Calculated properties

amorphous SiO2 with 4.1 OH per nm², reaction O-[C3H9Si]* + HfCpCl3 → O-Hf(C5H5)Cl2* + [C3H9Si]Cl (HfCpCl3 = trichloro(cyclopentadienyl)hafnium) at a full inhibitor layer of (dimethylamino)trimethylsilane (bound by SiMe3(NMe2) + H* → SiC3H9* + C2H7N; 2.8 per nm²), 1.45 nm² cell by HSE06-D3(BJ)//r2SCAN+rVV10 (remark: not checked against measurements; one patch of a glass that a learned potential made; the slab has a lower form) => transition-state level, with the zero of energy at the separated reactants 1.40 eV, ETS − EIS, with the adsorbed state as initial state (IS) 2.05 eV, ΔE_rxn (separated reactants → adsorbed products) 0.03 eV, net reaction energy with reactants and products at infinite separation 0.20 eV
low-density amorphous structure of InGaZnO4 at 5.53 grams per cubic centimetre, O atom (bonded to 4 In; 3.64 Å from the defect) at interstitial H (charge +1; as a hydroxyl; nearest metals Ga at 2.4 Å, Ga at 2.5 Å, In at 2.7 Å, Ga at 2.8 Å and In at 3.5 Å) by HSE06 on r2SCAN geometries (remark: such values missed their lab check; a learned potential made the glass) => electric quadrupole coupling constant C_Q of the O-17 nucleus 1.26 MHz
(-111)-oriented monoclinic HfO2 after surface hydroxylation (2.3 × 10¹⁴ terminal and 2.3 × 10¹⁴ bridging OH groups/cm²), Cl atom (in Cl3Hf; bonded to Hf, and to Hf of the surface; Cl-Hf 2.58 Å, Cl-surface Hf 2.73 Å) of the adsorbed product of the step O-H* + HfCl4 → O-HfCl3* + HCl, surface coverage 0.76 nm⁻² by PBEsol ΔSCF on r2SCAN+rVV10 geometries (remark: its lab check passed, but had no case like this; the product may have lower forms) => BE(Cl 2p3/2) relative to E_vac of the surface prior to adsorption (single-line experimental calibration) 203.59 eV
clean Ru(0001), ordered monolayer of the phosphonic acid C8H19O3P (R-PO(OH)2 → RPO3H* + ½ H2, R = octyl), packing density 3.17 molecules/nm², 1 per supercell by rev-vdW-DF2 => number of gauche torsions along the tails, Ng 0 per cell, number of adsorbate–surface bonds averaged over the molecules 3 per molecule, mean molecule–substrate oxygen–ruthenium bond distance 2.29 Å